Simulation summary

compound & symmetry & case & observed & functional & result \\
\hline
molybdenite (molybdenum disulfide) & No. 194 & - & - & DD-r²SCANH with spin-orbit coupling & difference between the lowest direct and fundamental band gaps (E_dir − Eg) in DD-r2SCANH 0.62 eV \\
PbZn4Sn3O12 & R3 & - & - & r²SCAN+rVV10 & total magnetic moment per atom 0.00 Bohr magnetons per atom \\
Pd3Bi2P & Cmc21 & (100) surface & - & RPBE & RPBE adsorption energy of H 0.33 eV; RPBE adsorption energy of O 1.63 eV; ΔE_H* − ΔE_O* (RPBE) -1.30 eV \\
Si: the Si(001) surface with 1 Cl and 2 Ge added, structure cd0fb3 & - & - & - & our DFT code (PBEsol) & net change in energy since the start -1.32 eV \\
CsIr2Si2(101) slab & No. 70 & - & - & DFT (r2SCAN) & E_surf 0.59 J m⁻² \\
Mg2HfNi2 & I4mm & - & - & DFT (r2SCAN) & formation energy -0.25 eV/atom \\
CaHIO & No. 62 & - & - & r²SCAN+rVV10 & self-trapping energy of the hole polaron 0.30 eV; hole polaron level above the VBM 1.35 eV \\
Al2I2Sb2Zn & No. 115 & - & - & r²SCAN+D4 & total magnetic moment per atom 0.00 Bohr magnetons per atom \\
Au4UZn2 & No. 139 & - & - & DFT (r2SCAN) & crystal density 14.87 g/cm³; energy relative to competing phases -43 meV per atom; cohesive energy of the solid 3.54 eV/atom; N(EF) 0.49 per eV per atom \\
Cs6O5Zn2 & No. 8 & - & - & hybrid DFT (HSE06) & theoretical band gap 3.01 eV \\
CoLaSi & No. 129 & - & - & DFT (r2SCAN) & total magnetic moment per atom 0.00 Bohr magnetons per atom \\
BAs doped with beryllium (10^19.65 cm⁻³) and nitrogen (10^15.4 cm⁻³) and annealed at 700 °C following growth at 900 °C in 10^−1 bar of hydrogen with anion share 0 & - & - & - & VASP (PBEsol with hybrid band edges) & log10 of the hole concentration in cm⁻³ 19.65; acceptor ionization energy 0.0474 eV; log10(compensating charge concentration [cm^-3]) 13.08; solid solubility as log10(atoms/cm³) 17.11; dopant supersaturation 1.26 eV \\
zavaritskite (bismuth oxyfluoride) & - & - & density 9.1 g/cm³ (E0_1 type) & r²SCAN+rVV10 & crystal density 9.45 g/cm³; energy relative to competing phases -33 meV per atom; cohesive energy of the solid 4.11 eV/atom \\
Hg2LuY(110) slab & No. 225 & - & - & DFT (r2SCAN) & work function 3.73 eV \\
Pd4Zr3 & No. 148 & - & - & DFT (r2SCAN) & theoretical band gap 0.00 eV \\
As2CuLa & No. 139 & - & - & DFT (r2SCAN) & average volume per atom 20.8 Å³ per atom \\